With PBEsol, we obtain for Pt3PdHf4Ge4 (P-43m) (remark: doubtful) a static dielectric constant of 21.
Calculations on Li3TaSSe3 (R3m) with r2SCAN yield a volume of 30 Å³/atom.
With AK13, we obtain for ZnBeSi2P4 (I-4) an electron effective mass of 0.42 m_e.
Calculations on Bi2Sr2O7 (Imma) (-1.6% uniaxial deformation along [001]) with optB88-vdW yield a volume of 16 Å³/atom.
Calculations on LiSO3F (C2/m) with PBEsol0 yield a computed band gap of 8.9 eV.
With HSE06+BSE, we obtain for mercuric molybdate (C2/c) a binding energy of the lowest direct exciton of 0.613 eV and a refractive index at 589 nm with excitons of 2.385.
Calculations on C54 TiSi2 (Fddd) (-1.6% biaxial strain in the (100) plane) with PET-OMat-S (machine-learned potential) yield an energy relative to the unstrained cell of 8.451 meV/atom and a mean in-plane stress, positive in tension of -6.173 GPa.
With PBEsol, we obtain for Cu4Si (Im-3m) a computed band gap of 0.0 eV.
With PBEsol, we obtain for LuCs3BrCl5 (P1) a lowest optical phonon at the zone centre (negative if imaginary) of 25.78 cm⁻¹, a mean electronic relative permittivity of 2.678 and a long-wavelength refractive index (mean over directions) of 1.637.
Calculations on YCuMnGe2 (I-4m2) (-0.75% uniaxial strain along [110]) with HISS yield a magnetic moment of 0.8 μB/atom.
Calculations on Zn2Cd4Se2Te3S (P1) with HSE06 yield a computed band gap of 1.6 eV.
With PET-OMat-S (machine-learned potential), we obtain for Al9TaTi2 (Fmmm) (remark: without LO-TO splitting) a highest zone-center phonon of 367 cm-1.
With rSCAN, we obtain for half-Heusler BiPdSc (F-43m) (remark: doubtful: it includes the strain energy of another functional's geometry) a formation energy of -0.9 eV/atom.
Calculations on GaAlIn2As2Sb2 (Pm) (+1.5% isotropic strain within the (001) plane) with Hartree-Fock yield a computed band gap of 5.7 eV.
Calculations on Sn2Ir (I4/mcm) with r2SCAN yield a density of 11.97 g/cm³, a mean distance to the nearest neighbour of 2.815 Å, a lattice constant a of 6.447 Å, a lattice constant c of 5.734 Å and a shortest distance from Ir to another atom of 2.815 Å.
Calculations on Hf2N2S (Immm) with r2SCAN yield a computed band gap of 2.5 eV.